First-principles data

formula  space group  functional  result
Ga2Sr2BaSi2  Immm, #71  r2SCAN meta-GGA  minimum gallium–silicon bond distance d_min 2.52 angstrom; minimum strontium–gallium bond distance d_min 3.33 angstrom; minimum barium–gallium bond distance d_min 3.48 angstrom
MnZnSr2O2S2  P3m1, #156  r2SCAN meta-GGA  minimum zinc–oxygen bond distance d_min 1.88 angstrom; minimum manganese–oxygen bond distance d_min 1.92 angstrom; minimum strontium–oxygen bond distance d_min 2.41 angstrom; minimum zinc–sulfur bond distance d_min 2.43 angstrom; minimum manganese–sulfur bond distance d_min 2.44 angstrom
Al2Ga2Fe2Ba3O12  P21, #4  r2SCAN+U  minimum aluminum–oxygen bond distance d_min 1.76 angstrom; minimum gallium–oxygen bond distance d_min 1.83 angstrom; minimum iron–oxygen bond distance d_min 1.87 angstrom; minimum barium–oxygen bond distance d_min 2.63 angstrom
La13Zn2  P-1  r2SCAN meta-GGA  minimum lanthanum–zinc bond distance d_min 3.13 angstrom; La–La nearest-neighbor distance 3.41 angstrom
Al8Ir2Ti  Immm, #71  r2SCAN meta-GGA  minimum iridium–aluminum bond distance d_min 2.55 angstrom; minimum titanium–aluminum bond distance d_min 2.66 angstrom
PbAs2Se4  R-3m, #166  r2SCAN+rVV10  minimum arsenic–selenium bond distance d_min 2.64 angstrom; minimum lead–selenium bond distance d_min 3.01 angstrom
SmKGeSe4  P21, #4  r2SCAN+rVV10  minimum germanium–selenium bond distance d_min 2.32 angstrom; minimum samarium–selenium bond distance d_min 2.96 angstrom; minimum potassium–selenium bond distance d_min 3.30 angstrom
CrLi6H8  Fm-3m, #225  r2SCAN meta-GGA  minimum chromium–hydrogen bond distance d_min 1.82 angstrom; minimum lithium–hydrogen bond distance d_min 2.02 angstrom
TiHSeCl  R3m, #160  r2SCAN+rVV10  minimum titanium–hydrogen bond distance d_min 1.92 angstrom; minimum hydrogen–selenium bond distance d_min 2.55 angstrom; minimum titanium–chlorine bond distance d_min 2.55 angstrom
UCrLiS4  Imma, #74  r2SCAN meta-GGA  minimum lithium–sulfur bond distance d_min 2.41 angstrom; minimum chromium–sulfur bond distance d_min 2.46 angstrom; minimum uranium–sulfur bond distance d_min 2.68 angstrom
Ir7Rh2La3  R-3m, #166  r2SCAN meta-GGA  minimum rhodium–iridium bond distance d_min 2.62 angstrom; Ir–Ir nearest-neighbor distance 2.65 angstrom; minimum lanthanum–rhodium bond distance d_min 3.10 angstrom; minimum lanthanum–iridium bond distance d_min 3.11 angstrom
SnFr6Cl8  R-3, #148  r2SCAN+rVV10  minimum tin–chlorine bond distance d_min 2.86 angstrom; minimum francium–chlorine bond distance d_min 3.49 angstrom
In2SiF6  P-3m1, #164  r2SCAN meta-GGA  minimum silicon–fluorine bond distance d_min 1.70 angstrom; minimum indium–fluorine bond distance d_min 2.90 angstrom
Hf4AgN3  R-3m, #166  r2SCAN meta-GGA  minimum hafnium–nitrogen bond distance d_min 2.22 angstrom; minimum silver–hafnium bond distance d_min 2.98 angstrom
Ti2Mn3Al  P63/mmc  r2SCAN meta-GGA  Mn–Mn nearest-neighbor distance 2.41 angstrom; minimum manganese–aluminum bond distance d_min 2.52 angstrom; minimum titanium–manganese bond distance d_min 2.90 angstrom
MnFr3F6  I4/mmm, #139  r2SCAN+U  minimum manganese–fluorine bond distance d_min 1.87 angstrom; minimum francium–fluorine bond distance d_min 2.87 angstrom